Calculated properties

amorphous indium gallium zinc oxide with an atomic ratio of In:Ga:Zn = 1:3:2, O atom (neighbours Ga at 1.82 Å (which has 3 O), Ga at 1.86 Å (4 O), Zn at 1.90 Å (4 O); 3.04 Å from the defect) at an O vacancy (charge +1; the missing O was bonded to 2 Ga and 1 Zn; nearest metals Ga at 1.9 Å, Ga at 1.9 Å, Zn at 2.8 Å, Ga at 3.2 Å and Ga at 3.3 Å) / LAK on r²SCAN geometries (remark: a learned potential made the glass; this form is never the stable one in HSE06) / net s spin on the atom (in its PAW sphere) 0.004 electrons / net p spin on the atom (in its PAW sphere) 0.062 electrons
amorphous In-Zn oxide (In:Zn = 1:3), In atom (neighbours O at 2.09, 2.10, 2.16, 2.17 and 2.18 Å; H at 2.03 Å; nearest metal Zn at 2.99 Å; 2.03 Å from the defect) at an O vacancy holding two H (charge +1; as two H on metals; the missing O was bonded to 2 In and 2 Zn; nearest metals Zn at 1.8 Å, Zn at 2.4 Å, In at 2.5 Å, In at 2.6 Å and Zn at 2.7 Å) / LAK on r²SCAN geometries (remark: a learned potential made the glass; the structure isn't a minimum in HSE06; this form is never the stable one in HSE06) / net s spin on the atom (in its PAW sphere) -0.003 electrons / net p spin on the atom (in its PAW sphere) 0.008 electrons / net d spin on the atom (in its PAW sphere) 0.016 electrons
amorphous Ga-Zn-O with Ga:Zn = 1:1, O atom (neighbours Ga at 1.84 Å (which has 4 O), Ga at 1.87 Å (4 O), Zn at 1.98 Å (3 O); 3.26 Å from the defect) at an O vacancy (charge +1; the missing O was bonded to 1 Ga and 2 Zn; nearest metals Zn at 1.6 Å, Zn at 2.0 Å, Ga at 2.8 Å, Ga at 3.2 Å and Ga at 3.4 Å) / LAK on r²SCAN geometries (remark: a learned potential made the glass; this form is never the stable one in HSE06) / net s spin on the atom (in its PAW sphere) 0.004 electrons / net p spin on the atom (in its PAW sphere) 0.038 electrons
amorphous indium gallium zinc oxide with an atomic ratio of In:Ga:Zn = 2:3:1, In atom (neighbours O at 2.01, 2.08 and 2.10 Å; nearest metal In at 3.16 Å; 1.67 Å from the defect) with the most spin in its sphere at an O vacancy (charge +1; the missing O was bonded to 3 In; nearest metals In at 1.7 Å, In at 2.2 Å, In at 2.3 Å, Ga at 3.1 Å and Zn at 3.4 Å) / HSE06 on r²SCAN geometries (remark: a learned potential made the glass; this form is never the stable one in HSE06) / net s spin on the atom (in its PAW sphere) 0.105 electrons / net p spin on the atom (in its PAW sphere) 0.072 electrons / net d spin on the atom (in its PAW sphere) 0.010 electrons